| compound | symmetry | case | functional | remark | ⁷³Ge hyperfine principal value A_1 (ordered by increasing magnitude) [MHz] | ⁷³Ge A-tensor principal component (second largest in magnitude) [MHz] | ⁷³Ge A-tensor eigenvalue of largest magnitude [MHz] |
|---|---|---|---|---|---|---|---|
| zincblende SiGe | - | vacancy–P complex (V(Si)–P(Ge)), an ordered alloy, charge -2, spin 1/2, about Cs symmetry, nucleus: Ge with 4 Si at 2.41 to 2.44 Å, 4.19 Å from the atom with the most spin, mean of 2 alike | HSE06 hybrid DFT | rough, as it's sensitive to the k-mesh; the isotropic part lacks core polarization | -9.89 | -10.2 | -15.3 |
| rutile germanium(IV) oxide | P42/mnm | Cu at the Ge position, charge -1, spin 1, about D2h symmetry, nucleus: Ge with 6 O at 1.84 to 1.92 Å, 2.85 Å from the atom with the most spin, mean of 2 alike | HSE06 hybrid DFT | the isotropic part lacks core polarization | 4.72 | 4.81 | 4.97 |